Computed values

At the LDA on r²SCAN+rVV10 geometries level, a free-standing Hf0.5Zr0.5O2 slab (parent phase: monoclinic P21/c, orientation: (-111), cation layers: 6) (alternating Hf and Zr layers, bare, 2 In and 1 V_O per 44 Å² cell with In substituted for Hf, dopants in the second cation layer) (remark: not checked against measurements; includes a move of the O vacancy to the surface) shows an E_sol per In (bixbyite In2O3 → monoclinic HfO2) of 0.688 eV per In and a change in vacuum-level offset upon doping (face nearer the dopants minus far face) of -0.69 eV.